Simulation summary

We ran r²SCAN on PbCoF4 (C2/m) (remark: doubtful: two programs disagree under PBEsol) and found that its electron effective mass m* is 5.30 m0.